At the r2SCAN level, a neutral missing Bi atom (VBi) in ScBiAl2O6 (R3) (40-atom cell, from the pure elements) shows an E_form of 5.39 eV.

According to SevenNet-0 (machine-learned potential), a neutral In vacancy (next to 4 P) in GaIn2P2As (P3m1) (24-atom cell, from the pure elements) has an E_form of 2.58 eV.